Computed values

According to transition-state theory on rev-vdW-DF2//r²SCAN+rVV10 (no better than guessing on published processes), the initial uptake of bis(cyclopentadienyl)dihydridomolybdenum with no inhibitor on bare Pt(111) versus amorphous SiO2 with 4.1 OH per nm² (precursor at 10 Pa) (remark: this method missed its lab check on sticking probabilities; first steps on ideal surfaces, not a film's selectivity; one patch of a glass that a learned potential made; the slab has a lower form; this approach missed its lab check on selectivity; uptake on Pt(111) may be too high; uptake on SiO2 may be too high) has a log10 of the uptake rate on Pt(111) over that on SiO2 (350 °C) of 6.5.